{"formula": "Pd5Al3", "sg": "P63/mcm, hexagonal", "case": "point defect Al_i^0, 32 atoms per supercell", "xc": "r2SCAN", "remark": "doubtful: the average over energy may be far from the value at the Fermi level itself, and can even change the other way", "D(E) averaged from about 0.4 eV below to about 0.4 eV above E_F [states/eV per atom]": 0.281}